Calculated properties

| crystal | space group | case | method | result |
|---|---|---|---|---|
| CI3F3Si | #12 | at 1.5 GPa | HSE06+BSE | binding energy E_bind of the lowest momentum-direct exciton 1.266 eV |
| Bi2SO5 | #1 | at 5 GPa | HSE06+BSE | binding energy E_bind of the lowest momentum-direct exciton 0.381 eV; E_opt (first bright exciton) 3.818 eV; n at 589 nm including e–h interaction 2.466 |